Calculations on the gas-phase dissociative ionization e⁻ + LaEt3 → LaEt2⁺ + C2H5 + 2 e⁻ with r2SCAN-D4//ωB97X-D3(BJ) (remark: not checked against measurements) yield a thermodynamic threshold energy at 0 K of 7.12 eV.